CoPtNi4Cu2 [P3m1], at 7.5 GPa; CHGNet 0.3.0 (machine-learned potential); V/N 11.5 A^3/atom
Hf2 N3 V1 [P3̄m1], +2.4% biaxial strain parallel to (112̄0); MACE-MPA-0 (machine-learned potential); V/N 11.0 A^3/atom
Mg3 O4 Zn1 [P4mm]; PBE+D3(BJ); V/N 14.5 A^3/atom
Al1 In2 N2 Sb1 [P3m1]; PBEsol; mass density 6.282 g/cc; mean distance to the closest neighbouring atom 2.144 Å; unit cell dimension a 3.257 Å; c 11.69 Å; mean distance d_avg of the 4 nearest atoms from the N site 2.030 Å